First-principles data

1. a-GaZnO (Ga:Zn = 1:1), Zn atom (bonded to 4 O; 3.94 Å from the defect) at an O vacancy (charge +2; the missing O was bonded to 1 Ga and 2 Zn; nearest metals Zn at 2.5 Å, Zn at 2.5 Å, Ga at 2.8 Å, Ga at 3.1 Å and Ga at 3.4 Å): DFT (r2SCAN) (remark: not checked against measurements; a learned potential made the glass; includes a lasting rearrangement of the glass; without the cell's charged background, about 0.2 eV higher per unit of positive charge; with the core hole its sign may differ) Zn 1s binding energy shift in the initial-state approximation, relative to the Zn mean in the pristine film -0.14 eV, initial-state Zn 1s core-level binding energy shift relative to the same atom in the defect-free structure -0.24 eV
2. amorphous InGaZnO_x (In/Ga/Zn molar ratio 2/1/3), Zn atom (bonded to 3 O; to 4 O without the defect; 2.72 Å from the defect) at an O vacancy (charge +2; the missing O was bonded to 2 In and 2 Zn; nearest metals In at 2.3 Å, In at 2.6 Å, Zn at 2.7 Å, Zn at 3.0 Å and Zn at 3.1 Å): DFT (r2SCAN) (remark: not checked against measurements; a learned potential made the glass; without the cell's charged background, about 0.2 eV higher per unit of positive charge; with the core hole its sign may differ) Zn 1s binding energy shift in the initial-state approximation, relative to the Zn mean in the pristine film 0.95 eV, initial-state Zn 1s core-level binding energy shift relative to the same atom in the defect-free structure 0.63 eV
3. amorphous InGaZnO_x (In/Ga/Zn molar ratio 2/1/2), Zn atom (bonded to 4 O; 3.68 Å from the defect) at an O vacancy holding one H (charge +1; as H on metal; the missing O was bonded to 3 In and 1 Zn; nearest metals In at 1.8 Å, Zn at 2.0 Å, In at 2.2 Å, Ga at 3.5 Å and Zn at 3.7 Å): DFT (r2SCAN) (remark: not checked against measurements; a learned potential made the glass; includes a lasting rearrangement of the glass; without the cell's charged background, about 0.2 eV higher per unit of positive charge; with the core hole its sign may differ) Zn 1s binding energy shift in the initial-state approximation, relative to the Zn mean in the pristine film -0.17 eV, initial-state Zn 1s core-level binding energy shift relative to the same atom in the defect-free structure -0.21 eV
4. amorphous InGaZnO_x (In/Ga/Zn molar ratio 10/1/1), Zn atom (bonded to 4 O; 3.56 Å from the defect) at interstitial H (charge -1; as a hydroxyl; nearest metals In at 2.3 Å, Zn at 2.4 Å, In at 2.5 Å, In at 2.7 Å and In at 2.9 Å): DFT (r2SCAN) (remark: not checked against measurements; a learned potential made the glass; it may ionize in a larger cell; metals trap two of the electrons, and in HSE06 such forms are almost never as stable as charge +1; includes a lasting rearrangement of the glass; without the cell's charged background, about 0.2 eV higher per unit of positive charge; with the core hole its sign may differ) Zn 1s binding energy shift in the initial-state approximation, relative to the Zn mean in the pristine film 0.30 eV, initial-state Zn 1s core-level binding energy shift relative to the same atom in the defect-free structure -0.03 eV
5. amorphous In-Zn oxide (In:Zn = 1:1), Zn atom (neighbours O at 1.92, 1.96 and 1.97 Å; H at 1.64 Å; nearest metal Zn at 2.71 Å; 1.64 Å from the defect) at interstitial H (charge -1; as H on metal; nearest metals Zn at 1.6 Å, In at 1.9 Å, Zn at 2.2 Å, In at 3.2 Å and In at 3.2 Å): DFT (r2SCAN) (remark: not checked against measurements; a learned potential made the glass; usually not the lowest form at this charge; without the cell's charged background, about 0.2 eV higher per unit of positive charge; with the core hole its sign may differ) Zn 1s binding energy shift in the initial-state approximation, relative to the Zn mean in the pristine film 0.43 eV, initial-state Zn 1s core-level binding energy shift relative to the same atom in the defect-free structure 0.08 eV
6. low-density amorphous InGaZnO₄ (5.24 g/cm³), Zn atom (bonded to 5 O; to 4 O without the defect; 2.56 Å from the defect) at interstitial H (charge -1; as a hydroxyl; nearest metals Zn at 2.5 Å, Zn at 2.6 Å, In at 2.8 Å, Ga at 2.9 Å and Zn at 3.1 Å): DFT (r2SCAN) (remark: not checked against measurements; a learned potential made the glass; the structure isn't a minimum in HSE06; metals trap two of the electrons, and in HSE06 such forms are almost never as stable as charge +1; without the cell's charged background, about 0.2 eV higher per unit of positive charge; with the core hole its sign may differ) Zn 1s binding energy shift in the initial-state approximation, relative to the Zn mean in the pristine film -0.05 eV, initial-state Zn 1s core-level binding energy shift relative to the same atom in the defect-free structure -0.56 eV
7. amorphous In-Zn oxide (In:Zn = 1:2), Zn atom (bonded to 5 O; 3.70 Å from the defect) at an O vacancy holding one H (charge +1; as H on metal; the missing O was bonded to 5 Zn; nearest metals Zn at 1.9 Å, Zn at 2.0 Å, Zn at 2.1 Å, Zn at 2.4 Å and Zn at 2.5 Å): DFT (r2SCAN) (remark: not checked against measurements; a learned potential made the glass; without the cell's charged background, about 0.2 eV higher per unit of positive charge; with the core hole its sign may differ) Zn 1s binding energy shift in the initial-state approximation, relative to the Zn mean in the pristine film -0.11 eV, initial-state Zn 1s core-level binding energy shift relative to the same atom in the defect-free structure -0.09 eV
8. amorphous InGaZnO_x (In/Ga/Zn molar ratio 3/2/1), Zn atom (bonded to 4 O; 2.67 Å from the defect) at interstitial H (charge +1; as a hydroxyl; nearest metals In at 2.3 Å, In at 2.5 Å, In at 2.6 Å, Zn at 2.7 Å and In at 2.8 Å): DFT (r2SCAN) (remark: not checked against measurements; a learned potential made the glass; without the cell's charged background, about 0.2 eV higher per unit of positive charge; with the core hole its sign may differ) Zn 1s binding energy shift in the initial-state approximation, relative to the Zn mean in the pristine film 0.29 eV, initial-state Zn 1s core-level binding energy shift relative to the same atom in the defect-free structure 0.07 eV
9. amorphous InGaZnO_x (In/Ga/Zn molar ratio 1/2/1), Zn atom (bonded to 4 O; 2.40 Å from the defect) at interstitial H (charge -1; as a hydroxyl; nearest metals Zn at 2.3 Å, Zn at 2.4 Å, Zn at 2.6 Å, Ga at 2.8 Å and Ga at 3.5 Å): DFT (r2SCAN) (remark: not checked against measurements; a learned potential made the glass; metals trap two of the electrons, and in HSE06 such forms are almost never as stable as charge +1; includes a lasting rearrangement of the glass; without the cell's charged background, about 0.2 eV higher per unit of positive charge; with the core hole its sign may differ) Zn 1s binding energy shift in the initial-state approximation, relative to the Zn mean in the pristine film -0.37 eV, initial-state Zn 1s core-level binding energy shift relative to the same atom in the defect-free structure 0.12 eV
10. a-GaZnO (Ga:Zn = 1:5), Zn atom (bonded to 4 O; 3.31 Å from the defect) at interstitial H (charge -1; as H on metal; nearest metals Zn at 1.6 Å, Ga at 2.6 Å, Zn at 2.7 Å, Zn at 3.0 Å and Ga at 3.0 Å): DFT (r2SCAN) (remark: not checked against measurements; a learned potential made the glass; usually not the lowest form at this charge; includes a lasting rearrangement of the glass; without the cell's charged background, about 0.2 eV higher per unit of positive charge; with the core hole its sign may differ) Zn 1s binding energy shift in the initial-state approximation, relative to the Zn mean in the pristine film 0.17 eV, initial-state Zn 1s core-level binding energy shift relative to the same atom in the defect-free structure 0.11 eV
11. amorphous InGaZnO_x (In/Ga/Zn molar ratio 1/3/6), Zn atom (bonded to 4 O; 2.67 Å from the defect) at interstitial H (charge -1; as a hydroxyl; nearest metals Zn at 2.2 Å, Zn at 2.4 Å, Ga at 2.4 Å, Zn at 2.7 Å and Zn at 2.8 Å): DFT (r2SCAN) (remark: not checked against measurements; a learned potential made the glass; metals trap two of the electrons, and in HSE06 such forms are almost never as stable as charge +1; includes a lasting rearrangement of the glass; without the cell's charged background, about 0.2 eV higher per unit of positive charge; with the core hole its sign may differ) Zn 1s binding energy shift in the initial-state approximation, relative to the Zn mean in the pristine film -0.02 eV, initial-state Zn 1s core-level binding energy shift relative to the same atom in the defect-free structure 0.04 eV
12. a-GaZnO (Ga:Zn = 5:1), Zn atom (bonded to 5 O; 3.95 Å from the defect) at interstitial H (charge +1; as a hydroxyl; nearest metals Ga at 2.3 Å, Ga at 2.4 Å, Ga at 2.7 Å, Ga at 2.9 Å and Ga at 3.0 Å): DFT (r2SCAN) (remark: not checked against measurements; a learned potential made the glass; without the cell's charged background, about 0.2 eV higher per unit of positive charge; with the core hole its sign may differ) Zn 1s binding energy shift in the initial-state approximation, relative to the Zn mean in the pristine film -0.22 eV, initial-state Zn 1s core-level binding energy shift relative to the same atom in the defect-free structure -0.01 eV
13. a-InZnO (In:Zn = 5:1), Zn atom (neighbours O at 1.93, 1.99, 2.01 and 2.05 Å; nearest metal In at 3.07 Å), defect-free, quenched sample 7: DFT (r2SCAN) (remark: not checked against measurements; a learned potential made the glass) Zn 1s binding energy shift in the initial-state approximation, relative to the Zn mean in the pristine film 0.19 eV
14. a-GaZnO (Ga:Zn = 1:2), Zn atom (bonded to 3 O and 1 H; to 4 O without the defect; 1.66 Å from the defect) at an O vacancy holding one H (charge +1; as H on metal; the missing O was bonded to 1 Ga and 3 Zn; nearest metals Zn at 1.8 Å, Zn at 1.9 Å, Zn at 2.8 Å, Ga at 3.0 Å and Zn at 3.2 Å): DFT (r2SCAN) (remark: not checked against measurements; a learned potential made the glass; includes a lasting rearrangement of the glass; without the cell's charged background, about 0.2 eV higher per unit of positive charge; with the core hole its sign may differ) Zn 1s binding energy shift in the initial-state approximation, relative to the Zn mean in the pristine film 0.82 eV, initial-state Zn 1s core-level binding energy shift relative to the same atom in the defect-free structure 0.52 eV
15. a-InZnO (In:Zn = 2:1), Zn atom (bonded to 4 O; 2.67 Å from the defect) at an O vacancy holding one H (charge +1; as H on metal; the missing O was bonded to 3 In and 1 Zn; nearest metals In at 2.1 Å, In at 2.2 Å, In at 2.5 Å, Zn at 2.7 Å and In at 3.6 Å): DFT (r2SCAN) (remark: not checked against measurements; a learned potential made the glass; includes a lasting rearrangement of the glass; without the cell's charged background, about 0.2 eV higher per unit of positive charge; with the core hole its sign may differ) Zn 1s binding energy shift in the initial-state approximation, relative to the Zn mean in the pristine film 0.40 eV, initial-state Zn 1s core-level binding energy shift relative to the same atom in the defect-free structure 0.15 eV
16. a-GaZnO (Ga:Zn = 2:1), Zn atom (bonded to 4 O; 3.81 Å from the defect) at an O vacancy (charge 0; the missing O was bonded to 2 Ga and 1 Zn; nearest metals Ga at 1.7 Å, Zn at 1.7 Å, Ga at 2.4 Å, Ga at 3.2 Å and Ga at 3.5 Å): DFT (r2SCAN) (remark: not checked against measurements; a learned potential made the glass; with the core hole its sign may differ) Zn 1s binding energy shift in the initial-state approximation, relative to the Zn mean in the pristine film 0.11 eV, initial-state Zn 1s core-level binding energy shift relative to the same atom in the defect-free structure 0.05 eV
17. amorphous In-Ga-Zn oxide (In:Ga:Zn = 1:1:4), Zn atom (bonded to 5 O; 2.59 Å from the defect) at interstitial H (charge -1; as a hydroxyl; nearest metals Zn at 2.3 Å, Zn at 2.5 Å, Zn at 2.5 Å, Zn at 2.6 Å and Zn at 2.9 Å): DFT (r2SCAN) (remark: not checked against measurements; a learned potential made the glass; metals trap two of the electrons, and in HSE06 such forms are almost never as stable as charge +1; includes a lasting rearrangement of the glass; without the cell's charged background, about 0.2 eV higher per unit of positive charge; with the core hole its sign may differ) Zn 1s binding energy shift in the initial-state approximation, relative to the Zn mean in the pristine film 0.02 eV, initial-state Zn 1s core-level binding energy shift relative to the same atom in the defect-free structure 0.22 eV
18. a-InZnO (In:Zn = 1:3), Zn atom (bonded to 3 O; 3.98 Å from the defect) at interstitial H (charge -1; as a hydroxyl; nearest metals Zn at 2.3 Å, Zn at 2.5 Å, Zn at 2.7 Å, In at 2.7 Å and In at 2.7 Å): DFT (r2SCAN) (remark: not checked against measurements; a learned potential made the glass; it may ionize in a larger cell; metals trap two of the electrons, and in HSE06 such forms are almost never as stable as charge +1; without the cell's charged background, about 0.2 eV higher per unit of positive charge; with the core hole its sign may differ) Zn 1s binding energy shift in the initial-state approximation, relative to the Zn mean in the pristine film 0.25 eV, initial-state Zn 1s core-level binding energy shift relative to the same atom in the defect-free structure -0.02 eV
19. amorphous In-Ga-Zn oxide (In:Ga:Zn = 5:1:6), Zn atom (bonded to 4 O; 3.93 Å from the defect) at an O vacancy holding one H (charge -1; as H on metal; the missing O was bonded to 2 In and 1 Ga; nearest metals Ga at 1.6 Å, In at 1.7 Å, In at 2.4 Å, Zn at 3.3 Å and Zn at 3.7 Å): DFT (r2SCAN) (remark: not checked against measurements; a learned potential made the glass; it may ionize in a larger cell; metals trap two of the electrons, and in HSE06 such forms are almost never as stable as charge +1; without the cell's charged background, about 0.2 eV higher per unit of positive charge; with the core hole its sign may differ) Zn 1s binding energy shift in the initial-state approximation, relative to the Zn mean in the pristine film 0.02 eV, initial-state Zn 1s core-level binding energy shift relative to the same atom in the defect-free structure -0.26 eV
20. amorphous In-Zn oxide (In:Zn = 1:5), Zn atom (bonded to 5 O; to 4 O without the defect; 3.75 Å from the defect) at interstitial H (charge -1; as H on metal; nearest metals Zn at 1.7 Å, Zn at 1.7 Å, Zn at 1.7 Å, Zn at 3.3 Å and Zn at 3.4 Å): DFT (r2SCAN) (remark: not checked against measurements; a learned potential made the glass; usually not the lowest form at this charge; without the cell's charged background, about 0.2 eV higher per unit of positive charge; with the core hole its sign may differ) Zn 1s binding energy shift in the initial-state approximation, relative to the Zn mean in the pristine film -0.25 eV, initial-state Zn 1s core-level binding energy shift relative to the same atom in the defect-free structure -0.18 eV
21. amorphous InGaZnO_x (In/Ga/Zn molar ratio 1/1/2), Zn atom (bonded to 5 O; 3.57 Å from the defect) at an O vacancy (charge +2; the missing O was bonded to 2 In and 2 Zn; nearest metals Zn at 1.8 Å, In at 2.3 Å, In at 2.3 Å, Zn at 2.8 Å and Ga at 3.3 Å): DFT (r2SCAN) (remark: not checked against measurements; a learned potential made the glass; without the cell's charged background, about 0.2 eV higher per unit of positive charge; with the core hole its sign may differ) Zn 1s binding energy shift in the initial-state approximation, relative to the Zn mean in the pristine film 0.35 eV, initial-state Zn 1s core-level binding energy shift relative to the same atom in the defect-free structure 0.17 eV
22. amorphous InGaZnO_x (In/Ga/Zn molar ratio 2/1/1), Zn atom (bonded to 4 O; 3.48 Å from the defect) at an O vacancy (charge +2; the missing O was bonded to 2 In, 1 Ga and 1 Zn; nearest metals In at 2.1 Å, Ga at 2.4 Å, In at 2.7 Å, Zn at 2.7 Å and In at 3.5 Å): DFT (r2SCAN) (remark: not checked against measurements; a learned potential made the glass; without the cell's charged background, about 0.2 eV higher per unit of positive charge; with the core hole its sign may differ) Zn 1s binding energy shift in the initial-state approximation, relative to the Zn mean in the pristine film 0.16 eV, initial-state Zn 1s core-level binding energy shift relative to the same atom in the defect-free structure -0.08 eV
23. amorphous In-Ga-Zn oxide (In:Ga:Zn = 3:1:1), Zn atom (bonded to 4 O; 2.98 Å from the defect) at an O vacancy holding two H (charge 0; as two H on metals; the missing O was bonded to 3 In and 1 Zn; nearest metals In at 2.1 Å, In at 2.1 Å, Zn at 2.3 Å, In at 2.5 Å and Zn at 2.9 Å): DFT (r2SCAN) (remark: not checked against measurements; a learned potential made the glass; with the core hole its sign may differ) Zn 1s binding energy shift in the initial-state approximation, relative to the Zn mean in the pristine film 0.16 eV, initial-state Zn 1s core-level binding energy shift relative to the same atom in the defect-free structure 0.15 eV
24. amorphous InGaZnO_x (In/Ga/Zn molar ratio 4/2/3), Zn atom (bonded to 3 O; to 4 O without the defect; 1.83 Å from the defect) at an O vacancy (charge 0; the missing O was bonded to 2 In and 2 Zn; nearest metals Zn at 1.8 Å, In at 1.9 Å, Zn at 2.1 Å, In at 2.4 Å and Ga at 3.4 Å): DFT (r2SCAN) (remark: not checked against measurements; a learned potential made the glass; with the core hole its sign may differ) Zn 1s binding energy shift in the initial-state approximation, relative to the Zn mean in the pristine film 0.69 eV, initial-state Zn 1s core-level binding energy shift relative to the same atom in the defect-free structure 0.59 eV